Simulation summary

the reaction CH3C(CH2)CH3* → CH3C(CH2)CH2* + H* on Ru(10-11); harmonic transition-state theory on r2SCAN+rVV10//rev-vdW-DF2 (remark: the same calculation in rev-vdW-DF2 missed its lab check on barriers); log10(k_f/s⁻¹) at 200 °C 11.6; log10(k_f/s⁻¹) at 300 °C 11.8; log10(k_f/s⁻¹) at 400 °C 12.0; log₁₀(k_−1/s⁻¹), reverse step, per site with θ = 1 for each reacting adsorbate, T = 300 °C 4.0; log10 of the fraction of gas-phase collisions with the surface that lead to reaction at 300 °C 0.0
HN(CH₃)₂* → N(CH₃)₂* + H* on Mo(321); harmonic transition-state theory on r2SCAN+rVV10//rev-vdW-DF2 (remark: the same calculation in rev-vdW-DF2 missed its lab check on barriers); log10(k_f/s⁻¹) at 200 °C 7.6; log10(k_f/s⁻¹) at 300 °C 8.5; log10(k_f/s⁻¹) at 400 °C 9.1; log₁₀(k_−1/s⁻¹), reverse step, per site with θ = 1 for each reacting adsorbate, T = 300 °C -4.2; log10 of the fraction of gas-phase collisions with the surface that lead to reaction at 300 °C 0.0